{"formula": "InGaZnO4", "sg": "P2/m", "case": "Re on Ga's site, Ga and Zn ordered in rows, charge +3, spin 1/2, about Cs symmetry", "xc": "HSE06 hybrid DFT", "total spin population on the Ga atoms [electrons]": 0.01, "total spin population on the In atoms [electrons]": 0.01, "total spin population on the O atoms [electrons]": 0.30, "total spin population on the Re atoms [electrons]": 0.68, "total spin population on the Zn atoms [electrons]": 0.00}